compound  symmetry  system  method  remark  result
orthorhombic H₄N₂Sr  Fddd, no. 70  substitutional scandium on the strontium site, 1/4 substitution  LAK  doubtful  net spin moment of the cell 0.310 μB; largest spin moment on one atom 0.011 μB
rhombohedral B₂MnO₆Sr  R-3, no. 148  neutral oxygen-site vacancy, 40 atoms/cell  DFT (r2SCAN)  -  net spin moment of the cell 14 μB; largest spin moment on one atom 3.440 μB
monoclinic ClIOPb₂  C2/m, no. 12  substitutional nitrogen on the oxygen site, 1/6 substitution  DFT-PBEsol  -  net spin moment of the cell 1 μB; largest spin moment on one atom 0.435 μB
tetragonal As₂HfMnO₈  I-4m2, no. 119  neutral oxygen-site vacancy (3-fold site), 36 atoms/cell  r2SCAN+rVV10  not the ground state  net spin moment of the cell 15 μB; largest spin moment on one atom 4.417 μB
Ag2ZnAlF7  Imma  Hg substituting for Ag (8-fold site), 1 in 8  DFT-PBEsol  doubtful  net spin moment of the cell 0.083 μB; largest spin moment on one atom 0.029 μB
Bi4Sb2Se3Te6  P3m1  neutral Bi vacancy (site 1 of 4), 45-atom cell  r2SCAN+D3(BJ)  doubtful: the moment doesn't fit the electron count, so bands are partly filled on this k-mesh  net spin moment of the cell 1.444 μB; largest spin moment on one atom 0.340 μB
ilmenite-type zinc tin trioxide  -  substitutional copper on the tin site, 1/8 substitution  DFT-PBEsol  -  net spin moment of the cell 1 μB; largest spin moment on one atom 0.451 μB
Ga6NP2As3  C2  neutral As interstitial, 36-atom cell  Hartree-Fock  doubtful  net spin moment of the cell 1 μB
cubic Ba₂O₆OsY  Fm-3m, no. 225  substitutional zirconium on the yttrium site, 1/4 substitution  DFT (r2SCAN)  not the ground state  net spin moment of the cell 11 μB
monoclinic Lu₂Si₂O₇ (lutetium disilicate)  C2/m, no. 12  substitutional tantalum on the lutetium site, 25% Ta substitution  mBEEF  -  net spin moment of the cell 2 μB; largest spin moment on one atom 1.448 μB
hexagonal Mg₃BN₃ (magnesium boronitride)  P6₃/mmc, no. 194  substitutional germanium on the boron site, 25% Ge substitution  DFT (r2SCAN)  -  net spin moment of the cell 1 μB; largest spin moment on one atom 0.211 μB
double perovskite La₂LiMoO₆  -  neutral oxygen-site vacancy (site 3 of 3), 40 atoms/cell  DFT (r2SCAN)  -  net spin moment of the cell 6 μB
Pb3Sn3S4Se2  P3m1  neutral Pb-on-Se antisite (next to 6 Sn), 36-atom cell  WC  doubtful  net spin moment of the cell 0.444 μB; largest spin moment on one atom 0.144 μB
rhombohedral In₆O₁₂Re  R-3, no. 148  neutral oxygen-site vacancy (3-fold site), 38 atoms/cell  r2SCAN+rVV10  -  net spin moment of the cell 3.969 μB; largest spin moment on one atom 1.690 μB
2H-copper aluminum dioxide  P6₃/mmc, no. 194  substitutional arsenic on the oxygen site, 1/16 substitution  DFT-PBEsol  -  net spin moment of the cell 1 μB; largest spin moment on one atom 0.171 μB
triclinic Ag₃CsF₆  P1, no. 1  neutral native silver interstitial, 30 atoms/cell  DFT (r2SCAN)  doubtful: the moment doesn't fit the electron count, so bands are partly filled on this k-mesh  net spin moment of the cell 2.691 μB; largest spin moment on one atom 0.512 μB